DFT results

When ZnCdMg2Te4 [Amm2, orthorhombic] is calculated with DFT-r2SCAN, the atomic volume is 32.8 Å³ per atom.